{"compound": "BiBaKTeO6", "space_group": "R3", "method": "DD-r2SCANH with spin-orbit coupling", "excess of the least direct gap over the band gap by DD-r2SCANH [eV]": 1.35}
{"compound": "β-AgI", "space_group": "P63mc", "method": "DD-r2SCANH with spin-orbit coupling", "excess of the least direct gap over the band gap by DD-r2SCANH [eV]": 0.00}